Calculated properties

PBEsol predicts that NaMg2AlSe3S (Cm, monoclinic) has a mean bond length at the S site for 4-fold coordination of 2.478 Å and a mean bond length at the Se site for 4-fold coordination of 2.593 Å.
HSE06 predicts that Mg2Zn3S3O2 (P1) has a mean bond length at the S site for 4-fold coordination of 2.372 Å.
r2SCAN+D3(BJ) predicts that ordered Ni5SiSe0.5S1.5 (Amm2, orthorhombic) has a mean bond length at the S site for 4-fold coordination of 2.185 Å.
HSE06 gives ordered Hg0.4Zn0.6S0.6Te0.4 (Cm, monoclinic) a mean bond length at the S site for 4-fold coordination of 2.472 Å.
r²SCAN gives Hf2Zr2S5O (Cm, monoclinic) a mean bond length at the S site for 4-fold coordination of 2.566 Å and a mean bond length at the O site for 4-fold coordination of 2.246 Å.
PBEsol gives MgLi2SiSe2S2 (C2) a mean bond length at the S site for 4-fold coordination of 2.350 Å and a mean bond length at the Se site for 4-fold coordination of 2.471 Å.
PBEsol gives Li2ZnSiS2Te2 (C2, monoclinic) a mean bond length at the S site for 4-fold coordination of 2.328 Å.
PBEsol gives Be3ZnTe2S2 (Cmm2) a mean bond length at the S site for 4-fold coordination of 2.220 Å.
PBEsol gives Li4Cd2Si2SeS5Te2 (P1) a mean bond length at the S site for 4-fold coordination of 2.386 Å.
r²SCAN gives MgCdS2 (Cm) a mean bond length at the S site for 4-fold coordination of 2.497 Å.
HSE06 gives Ag2Ga2S3O (C2, monoclinic) a mean bond length at the S site for 4-fold coordination of 2.424 Å and a mean bond length at the O site for 4-fold coordination of 2.190 Å.
PBEsol gives Li2AgAsSe3S (Cm, monoclinic) a mean bond length at the S site for 4-fold coordination of 2.364 Å and a mean bond length at the Se site for 4-fold coordination of 2.494 Å.